Computed values

tetragonal Al2 Ge1 Ni2 Ta1 (No. 139) by HSEsol → volume per atom 13.0 A^3/atom
Sc2AlNbO7 (Cm), (010) surface, 13.3 Å film by HSEsol → calculated E_gap 5.41 eV
SrPt3P (C2/m), neutral Pt interstitial, 30-atom cell by PBEsol → average DOS within approximately ±0.4 eV of the Fermi level 0.316 states/eV per atom
Rb2HOBr (P21/m), (010) surface, 6.6 Å film by HSE06 → calculated Eg^dir 4.185 eV